Computed values

compound & space group & case & functional & result \\
\hline
(001)-oriented orthorhombic FeCo$_2$ surface & Cmcm, no. 63 & d$_{slab}$ = 4.1 Å & PBEsol & average nearest-neighbor distance ⟨d$_{NN}$⟩ 2.336 angstrom; film thickness measured between the outermost atomic centers 2.155 angstrom; minimum distance between any two atoms 2.322 angstrom \\
WMoSi4 & - & (100) film, about 8 Å thick ({001} on the underlying tetragonal axes), with Al for the outermost Si & PBEsol & average nearest-neighbor distance ⟨d$_{NN}$⟩ 2.588 angstrom; geometric thickness (center to center of the outermost atoms) 6.579 angstrom; d$_{NN}$ between a substituted site and the rest of the film 2.617 angstrom \\